{"formula": "amorphous InGaZnO4 of low density (5.53 g/cm³)", "case": "In atom (bonded to 5 O at 2.04 to 2.39 Å), defect-free, quenched sample 5", "xc": "HSE06 on r2SCAN geometries", "remark": "such values missed their lab check, which had only other elements; a learned potential made the glass", "quadrupole coupling C_Q of ¹¹⁵In [MHz]": 311}
{"formula": "amorphous oxide with a metal composition of In:Ga:Zn = 2:1:1", "case": "In atom (bonded to 5 O; to 6 O without the defect; 3.83 Å from the defect) at interstitial H (charge -1; as H on metal; nearest metals In at 1.7 Å, Zn at 2.3 Å, Ga at 3.0 Å, In at 3.4 Å and In at 3.4 Å)", "xc": "r2SCAN", "remark": "such values missed their lab check, which had only other elements; a learned potential made the glass; usually not the lowest form at this charge", "quadrupole coupling C_Q of ¹¹⁵In [MHz]": 139, "field-gradient asymmetry η": 0.83}